compound; symmetry; method; lowest zone-center optical phonon frequency (negative if imaginary) [cm⁻¹]
Ca3Ga; P4/mmm; DFT-LDA; 87.65
Ti7In4; R-3m; MACE-MPA-0 (machine-learned potential); -39.84
Ta2WGe2; P4/mbm; HSE06 hybrid DFT; 68.00
Cu2MnF6; C2/m; DFT (PBEsol); 88.26